DFT results

## rhombohedral TiF3
BLYP results
magnetic moment per atom: 0.25 Bohr magnetons per atom

## VCo3 (space group P63/mmc, #194)
HSE06 results
magnetic moment per atom: 1.00 Bohr magnetons per atom